DFT results

Mo2OsB2 (space group Pnnm) by r2SCAN meta-GGA → E_form -0.4 eV/atom